H abstraction from adsorbed AlH<sub>3</sub>(N(CH<sub>3</sub>)<sub>3</sub>) to give adsorbed AlH<sub>2</sub>(N(CH<sub>3</sub>)<sub>3</sub>) and adsorbed H on Ru(0001) with 11.8 F nm⁻² preadsorbed, A = 1.02 nm²
functional: optB88-vdW//rev-vdW-DF2
remark: the same calculation in rev-vdW-DF2 missed its lab check on clean surfaces' barriers; the saddle has no imaginary mode on a rigid slab; any barrier to entering the layer is left out; the saddle is mainly another motion than the bond's breaking
transition-state energy referenced to the vapor-phase reactant: -4.19 eV

reaction Ir(C2H4)2(Cp)* → Ir(C2H4)(Cp)* + C2H4* on Ir(111) precovered with 7.4 O per nm², A = 1.61 nm²
functional: rev-vdW-DF2
remark: this method missed its lab check on clean surfaces' barriers; the barrier may be far too high, as the path may not begin at the reactant's lowest pose; any barrier to entering the layer is left out; DFT didn't follow the whole path
transition-state energy referenced to the vapor-phase reactant: -0.15 eV

reaction Cu(hfac)(cod)* → Cu(hfac)* + cod* on Al-terminated θ-CuAl2(001) precovered with 3.8 CH3 per nm², 1.83 nm² cell, cod: 1,5-cyclooctadiene, hfac: hexafluoroacetylacetonate
functional: optB88-vdW//rev-vdW-DF2
remark: the same calculation in rev-vdW-DF2 missed its lab check on clean surfaces' barriers; the saddle has no imaginary mode on a rigid slab; the surface itself rearranges; the search may have missed a lower arrangement of the layer; further bonds break past the saddle
transition-state energy referenced to the vapor-phase reactant: -2.93 eV

reaction Rh(EtCp)(chd)* → Rh(EtCp)* + chd* on Rh(211) precovered with 1.1 (EtCp) per nm², 1.78 nm² cell, chd: 1,3-cyclohexadiene
functional: rev-vdW-DF2
remark: this method missed its lab check on clean surfaces' barriers; DFT didn't follow the whole path
transition-state energy referenced to the vapor-phase reactant: -2.98 eV
TS energy shift, covered minus clean surface, gas-referenced: 0.52 eV

scission of surface-bound CH<sub>3</sub>OH into surface-bound CH<sub>3</sub> and OH on Mo(321) predosed with Br to 6.3 atoms/nm², A = 1.11 nm²
functional: RPBE//rev-vdW-DF2
remark: a structure isn't fully relaxed; the layer rearranges into a higher form than its reference, and a lower one may exist; a lower path, on which other bonds change too, may exist; any barrier to entering the layer is left out
transition-state energy referenced to the vapor-phase reactant: 0.96 eV

reaction Co(tmeda)Cl2* → Co(tmeda)Cl* + Cl* on Si-terminated CoSi2(111) precovered with 2.7 N(CH3)2 per nm², 1.49 nm² cell, tmeda: tetramethylethylenediamine
functional: optB88-vdW//rev-vdW-DF2
remark: the same calculation in rev-vdW-DF2 missed its lab check on clean surfaces' barriers; only an estimate, as no saddle converged
transition-state energy referenced to the vapor-phase reactant: -1.92 eV